At the HSE06 level, the La–Y complex (La_Hf–Y_Hf) in ferroelectric orthorhombic hafnium(IV) oxide (charge -1, spin 1/2, about C1 symmetry, nucleus: Y with 7 O at 2.14 to 2.40 Å, part of the defect, 2.23 Å from the atom with the most spin) (remark: this charge is never the stable one; the electron may be partly the host's own; the isotropic part lacks core polarization) shows a smallest-magnitude principal value of the ⁸⁹Y hyperfine tensor of 6.80 MHz, a ⁸⁹Y HFC principal value (middle in magnitude) of 8.05 MHz and a ⁸⁹Y HFC principal value (largest in magnitude) of 8.70 MHz. According to HSE06, the N–vacancy complex (N_O–V_Y) in cubic yttrium sesquioxide (charge -3, spin 1/2, on the Y site with 6 O at a mean 2.28 Å, about C1 symmetry, nucleus: Y with 1 N at 2.22 Å and 5 O at 2.27 to 2.36 Å, 2.22 Å from the atom with the most spin) (remark: the isotropic part lacks core polarization) has a smallest-magnitude principal value of the ⁸⁹Y hyperfine tensor of 3.87 MHz, a ⁸⁹Y HFC principal value (middle in magnitude) of 7.68 MHz and a ⁸⁹Y HFC principal value (largest in magnitude) of 7.92 MHz.